First-principles data

Q: What does DFT (r2SCAN) give for GeTa₈ [I4/mmm, no. 139] (using the Ta₈Sn cell parameters)?
A: The density of states within about 0.2 eV of the Fermi energy is 0.897 states/eV per atom.

Q: What does DFT (PBEsol) give for CV₂Zr [Cmcm, no. 63]?
A: The density of states within about 0.2 eV of the Fermi energy is 0.741 states/eV per atom.

Task: estimate the vdW-DF3-opt2 result for Cu₅Ge [R32, no. 155] (uniaxial [112̄0] strain of +0.75%).
Answer: density of states within about 0.2 eV of the Fermi energy 0.277 states/eV per atom

Task: estimate the PBEsol+SOC result for Cr₂PdTe₆ [P3̄1m, no. 162] (at 2 GPa).
Answer: density of states within about 0.2 eV of the Fermi energy 0.434 states/eV per atom, maximum local spin moment 2.608 μB and maximum magnitude of the site-projected orbital moment 0.012 μB

Task: estimate the BLYP result for Al₄CoPt₂Rh [Cmmm, no. 65].
Answer: density of states within about 0.2 eV of the Fermi energy 0.331 states/eV per atom

Q: What does BEEF-vdW give for 6R-TaSe2 [R3m] (+1% biaxial strain in the (0001) plane)?
A: The density of states within about 0.2 eV of the Fermi energy is 0.645 states/eV per atom.

Task: estimate the DFT (r2SCAN) result for BaCaP [P4/nmm, no. 129].
Answer: density of states within about 0.2 eV of the Fermi energy 1.016 states/eV per atom

Q: What does PBEsol+D3(BJ) give for AlBiInP [P3m1, no. 156]?
A: The density of states within about 0.2 eV of the Fermi energy is 0.289 states/eV per atom and the average Fermi velocity is 3.898 10⁵ m/s.